Calculated properties

formula & symmetry & functional & density of states within about 0.4 eV of the Fermi energy [states/eV per atom] \\
\hline
SnSi3CGe3 & Amm2 & DFT-PBEsol & 0.266 \\